| Formula | Space group | System | Functional | Remark | Result |
|---|---|---|---|---|---|
| clean W(110) surface after uptake of 7.1 Cl atoms/nm² | - | surface unit cell of 0.85 nm² | rev-vdW-DF2//r²SCAN+rVV10 | r2SCAN+rVV10 missed its lab check on level shifts | work function 4.55 eV; change in work function from the unmodified surface -0.45 eV |
| Al3Sc | Pm-3m | Cr on Sc's site at the superlattice intrinsic stacking fault on (111), with a shift of 1/3[-1-12] | r2SCAN meta-GGA | - | Bader charge of Cr (on the site nearest the fault plane) 0.16 e; distance from Cr to its nearest atom (on the site nearest the fault plane) 2.773 Å; Bader charge of Cr (far from the fault) 0.21 e; distance from Cr to its nearest atom (far from the fault) 2.831 Å; relaxation volume (far from the fault) -6.7 Å³ |
| low-density amorphous InGaZnO$_{4}$ (5.53 g/cm³) | - | In atom (bonded to 5 O; 3.38 Å from the defect) at interstitial H (charge -1; as a hydroxyl; nearest metals Zn at 2.4 Å, Ga at 2.5 Å, In at 2.5 Å, In at 2.8 Å and Ga at 3.2 Å) | r2SCAN meta-GGA | such values missed their lab check, which had only other elements; a learned potential made the glass; metals trap two of the electrons, and in HSE06 such forms are almost never as stable as charge +1; includes a lasting rearrangement of the glass | quadrupole coupling C_Q of ¹¹⁵In 262 MHz; field-gradient asymmetry η 0.53 |
| fragmentation [GeCl]⁺ → [Ge]⁺ + Cl (gas phase) | - | - | ωB97M-V//ωB97X-D3(BJ) | not checked against measurements | dissociation energy at 0 K 4.42 eV |
| the reaction COOH* → CO2* + H* on Si-terminated C49-TiSi2(021) (axes a < c < b) | - | - | harmonic transition-state theory on RPBE//rev-vdW-DF2 | - | log10 of the forward rate constant in s⁻¹ (200 °C) 4.1; log10 of the forward rate constant in s⁻¹ (300 °C) 5.6; log10 of the forward rate constant in s⁻¹ (400 °C) 6.6; log10 of the backward rate constant in s⁻¹ (300 °C, per site at unit coverages) 3.3 |
| bare (110) face of molybdenum | - | inhibitor layer of diethyl sulfide (bound by Et2S → C2H5S* + C2H5*), 1.54 nm² surface unit cell | rev-vdW-DF2//r²SCAN+rVV10 | r2SCAN+rVV10 missed its lab check on layers' densities and losses | saturation coverage (until sites run out or further molecules gain over 2.1 eV less than the first) 2.6 molecules per nm² |
| aqueous cleavage of the Si-Si bond of Si(OSiH3)(SiH3)2-SiH3 (a cluster model of silicon under its native oxide) by water | - | associative route in pure H₂O, 3 explicit waters in addition to the reactants | r²SCAN-D4/SMD//B3LYP-D4 | this method missed its lab check; a lower path may exist | Gibbs energy barrier at 25 °C (largest rise from the reactants or any minimum reached first) 106.5 kJ/mol; log10 of the Eyring rate per bond in s⁻¹ (25 °C, in pure water) -5.9 |
| wurtzite GaN | P63mc | Ge on N's site, net spin 1 μB at charge +4 and 2 μB at charge +3, in a metastable form at charge +4 | DD-r²SCAN | it has rearranged away from the named sites; one charge is never the lowest (negative U); the same atoms are lower as another defect; the spin is unsure; one vibration describes it poorly; from an extrapolated curve; such barriers missed their lab check, and real ones can be far lower | classical capture barrier from the configuration-coordinate curves (electron capture at charge +4) 0.75 eV |